Calculated properties

1. S1 Zn1 (space group F-43m, No. 216), shear displacement of 1/2[1-10] across the (111) slip plane, shuffle-set slip, 10×10²⁰ valence-band holes per cubic centimeter: LDA on r2SCAN geometries (remark: not checked against measurements) unstable SFE with both in-plane and out-of-plane relaxation 863 mJ/m²
2. TiSi2 (space group Cmcm), slip by [100] on (010), between atomic planes 1.58 Å apart, axes a < c < b: RPBE on r2SCAN geometries (remark: not checked against measurements; the true top may lie between two points) unstable stacking energy, atoms relaxed only perpendicular to the fault plane 1905 mJ/m²
3. As1 Ga1 (space group F-43m, No. 216), shear displacement of 1/2[1-10] across the (111) slip plane, shuffle set, normal strain of +3% (positive = tensile), energies as enthalpies at that constant normal stress: LDA on r2SCAN geometries (remark: not checked against measurements) unstable stacking energy, atoms relaxed only perpendicular to the fault plane 1179 mJ/m²
4. AlP (space group F-43m), slip by 1/2[110] on (001), between atomic planes 1.37 Å apart: r²SCAN (remark: not checked against measurements) unstable stacking energy, atoms relaxed only perpendicular to the fault plane 2790 mJ/m², normalized displacement at the GSFE curve maximum, with atoms relaxed only normal to the fault plane 0.5, peak restoring shear stress from the GSFE curve, normal-only relaxation 25.44 GPa
5. Zr (space group P63/mmc, No. 194), shear displacement of 1/3[-1-123] across the (11-22) slip plane: r²SCAN (remark: not checked against measurements) unstable stacking energy, atoms relaxed only perpendicular to the fault plane 1043 mJ/m², normalized displacement at the GSFE curve maximum, with atoms relaxed only normal to the fault plane 0.69, peak restoring shear stress from the GSFE curve, normal-only relaxation 9.12 GPa
6. Ru1 Ti1 (space group Pm-3m, No. 221), slip along [001] on the (100) plane: PBEsol on r2SCAN geometries (remark: not checked against measurements) unstable stacking energy, atoms relaxed only perpendicular to the fault plane 2613 mJ/m²
7. Ga2 O3 (space group C2/m, No. 12), slip along [010] on the (001) plane, interplanar spacing at the slip plane 0.72 Å, lattice parameters b < c < a: PBEsol on r2SCAN geometries (remark: not checked against measurements) unstable SFE with both in-plane and out-of-plane relaxation 517 mJ/m²
8. WC (space group P-6m2), slip by [0001] on (01-10): r²SCAN (remark: not checked against measurements) unstable stacking energy, atoms relaxed only perpendicular to the fault plane 3077 mJ/m², normalized displacement at the GSFE curve maximum, with atoms relaxed only normal to the fault plane 0.5, peak restoring shear stress from the GSFE curve, normal-only relaxation 39.07 GPa
9. O2 Ti1 (space group P42/mnm, No. 136), slip along [110] on the (001) plane, cut between adjacent atomic planes with a spacing of 1.48 Å: PBEsol on r2SCAN geometries (remark: not checked against measurements; a relaxation didn't converge; the crystal is soft or unstable, so it depends on the cell's height; the crystal came apart on this path, so it's no barrier to slip) unstable stacking energy, atoms relaxed only perpendicular to the fault plane 3213 mJ/m²
10. BN (space group F-43m), slip by 1/2[1-10] on (111), in the shuffle set, under 2% compressive biaxial strain in the plane: PBEsol on r2SCAN geometries (remark: not checked against measurements) unstable SFE with both in-plane and out-of-plane relaxation 6600 mJ/m²
11. Al2 O3 (space group R-3c, No. 167), shear displacement of 1/3[11-20] across the (0001) slip plane, cut between adjacent atomic planes with a spacing of 0.48 Å: HSE06 on r2SCAN geometries (remark: not checked against measurements; the true top may lie between two points) unstable SFE with both in-plane and out-of-plane relaxation 2537 mJ/m²
12. Ga1 P1 (space group P63mc, No. 186), shear displacement of 1/3[-12-10] across the (10-10) slip plane, cut between adjacent atomic planes with a spacing of 2.22 Å: r²SCAN (remark: not checked against measurements) unstable SFE with both in-plane and out-of-plane relaxation 1342 mJ/m², position of the unstable stacking fault as a fraction of the slip vector (normal and lateral relaxation) 0.5
13. InAs (space group F-43m), slip by 1/2[1-10] on (111), in the shuffle set, under 2% tensile biaxial strain in the plane: r²SCAN (remark: not checked against measurements) unstable stacking energy, atoms relaxed only perpendicular to the fault plane 911 mJ/m², normalized displacement at the GSFE curve maximum, with atoms relaxed only normal to the fault plane 0.5, peak restoring shear stress from the GSFE curve, normal-only relaxation 6.95 GPa
14. C (space group Fd-3m, No. 227), shear displacement of 1/2[1-10] across the (111) slip plane, shuffle plane, n-type with a carrier density of 10×10²⁰ cm⁻³: LDA on r2SCAN geometries (remark: not checked against measurements) unstable stacking energy, atoms relaxed only perpendicular to the fault plane 8503 mJ/m²
15. C1 Si1 (space group P63mc, No. 186), shear displacement of 1/3[1-100] across the (0001) slip plane, 6H, glide-set plane, in-plane biaxial tension, ε = +2%: r²SCAN (remark: not checked against measurements) unstable stacking energy, atoms relaxed only perpendicular to the fault plane 2768 mJ/m², normalized displacement at the GSFE curve maximum, with atoms relaxed only normal to the fault plane 0.5, peak restoring shear stress from the GSFE curve, normal-only relaxation 48.65 GPa, generalized stacking fault energy (GSFE) at the end of the slip path, relaxed only normal to the fault plane 2.1 mJ/m²
16. Nb (space group Im-3m), slip by 1/2[1-11] on (110), under 3% tensile strain along the plane's normal, counting the work against that constant stress: PBEsol on r2SCAN geometries (remark: not checked against measurements) unstable stacking energy, atoms relaxed only perpendicular to the fault plane 622 mJ/m²